DFT results

Task: estimate the r2SCAN result for a Ga atom (bonded to 4 O; 3.24 Å from the defect) at an O vacancy holding one H (charge +1; as H on metal; the missing O was bonded to 1 Ga and 2 Zn; nearest metals Ga at 1.9 Å, Zn at 1.9 Å, Zn at 2.5 Å, Ga at 3.3 Å and Zn at 3.4 Å) in non-crystalline In–Ga–Zn oxide with [In]:[Ga]:[Zn] = 1:1:2 (remark: not checked against measurements; a learned potential made the glass; without the cell's charged background, about 0.2 eV higher per unit of positive charge; with the core hole its sign may differ).
Answer: Ga 1s binding energy shift in the initial-state approximation, relative to the Ga mean in the pristine film 0.14 eV and initial-state gallium 1s core-electron binding energy minus that of the same atom without the defect 0.14 eV

Task: estimate the r2SCAN result for a Ga atom (bonded to 4 O; 3.15 Å from the defect) at an O vacancy holding two H (charge +2; as one H on metal and a hydroxyl; the missing O was bonded to 3 Ga; nearest metals Ga at 1.8 Å, Ga at 2.1 Å, Ga at 2.1 Å, Ga at 3.1 Å and Ga at 3.6 Å) in a-In-Ga-O (cation ratio In:Ga = 1:5) (remark: not checked against measurements; a learned potential made the glass; without the cell's charged background, about 0.2 eV higher per unit of positive charge; with the core hole its sign may differ).
Answer: Ga 1s binding energy shift in the initial-state approximation, relative to the Ga mean in the pristine film 0.31 eV and initial-state gallium 1s core-electron binding energy minus that of the same atom without the defect -0.04 eV

Task: estimate the r2SCAN result for a Ga atom (bonded to 4 O; 3.44 Å from the defect) at interstitial H (charge -1; as H on metal; nearest metals Zn at 1.6 Å, Zn at 1.7 Å, Zn at 2.8 Å, Zn at 3.1 Å and Zn at 3.2 Å) in a-Ga-Zn-O (cation ratio Ga:Zn = 1:5) (remark: not checked against measurements; a learned potential made the glass; usually not the lowest form at this charge; includes a lasting rearrangement of the glass; without the cell's charged background, about 0.2 eV higher per unit of positive charge; with the core hole its sign may differ).
Answer: Ga 1s binding energy shift in the initial-state approximation, relative to the Ga mean in the pristine film 0.10 eV and initial-state gallium 1s core-electron binding energy minus that of the same atom without the defect 0.09 eV

Task: estimate the r2SCAN result for a Ga atom (bonded to 4 O; 3.81 Å from the defect) at interstitial H (charge -1; as a hydroxyl; nearest metals Zn at 2.4 Å, In at 2.7 Å, In at 3.1 Å, Ga at 3.1 Å and Ga at 3.2 Å) in non-crystalline In–Ga–Zn oxide with [In]:[Ga]:[Zn] = 4:1:1 (remark: not checked against measurements; a learned potential made the glass; it may ionize in a larger cell; metals trap two of the electrons, and in HSE06 such forms are almost never as stable as charge +1; includes a lasting rearrangement of the glass; without the cell's charged background, about 0.2 eV higher per unit of positive charge; with the core hole its sign may differ).
Answer: Ga 1s binding energy shift in the initial-state approximation, relative to the Ga mean in the pristine film 0.08 eV and initial-state gallium 1s core-electron binding energy minus that of the same atom without the defect 0.14 eV